Calculations on Sc$_5$CN$_4$ (space group No. 87) with rVV10 (remark: doubtful: it includes the strain energy of another functional's geometry) yield a formation energy from the elements of -1.66 eV per atom.
Calculations on TaVO5 (space group Pnma) with HSE06 (remark: doubtful: it includes the strain energy of another functional's geometry) yield a formation energy from the elements of -2.76 eV per atom.
Calculations on Nb$_3$K$_2$RbO$_9$ (space group No. 156) with r2SCAN yield a formation energy from the elements of -2.75 eV per atom.
With rVV10, we obtain for a sheet of V2CS2 (space group P-3m1) (1 layer) a formation energy from the elements of -0.76 eV per atom.
Calculations on Al$_2$GaCu$_3$Se$_6$ (space group No. 5) with LDA (remark: doubtful: it includes the strain energy of another functional's geometry) yield a formation energy from the elements of -0.51 eV per atom.
Calculations on Mn$_2$Cu$_2$Rb$_2$Te$_3$S (space group No. 5) with PET-OMat-S (machine-learned potential) (remark: not the ground state) yield a formation energy from the elements of -0.53 eV per atom.
With r2SCAN, we obtain for HgZn4S3Se2 (space group Imm2) a formation energy from the elements of -0.77 eV per atom.
Calculations on NbHfPb$_2$O$_6$ (space group No. 225) with r2SCAN yield a formation energy from the elements of -2.50 eV per atom.
With HSE06, we obtain for NbTi (space group No. 123) (remark: doubtful: it includes the strain energy of another functional's geometry) a formation energy from the elements of 0.13 eV per atom.
Calculations on Co$_6$Ru (space group No. 148) with GAM (remark: doubtful: it includes the strain energy of another functional's geometry) yield a formation energy from the elements of 0.08 eV per atom.
As measured, BiBr3 (P21/c) has a formation enthalpy of -0.7154 eV/atom (298 K). Calculations on BiBr3 (space group R-3) with r2SCAN (remark: doubtful: it includes the strain energy of another functional's geometry) yield a formation energy from the elements of -0.98 eV per atom.
Calculations on ZnLiKO$_2$ (space group No. 12) with PBEsol yield a formation energy from the elements of -1.58 eV per atom.